Simulation summary

| Crystal | Symmetry | System | Method | ΔE_hydrolysis (to HBr) [eV per H₂O] |
|---|---|---|---|---|
| GdAg₃Br₆ | C2 | anion: Br | r²SCAN+rVV10 | -0.20 |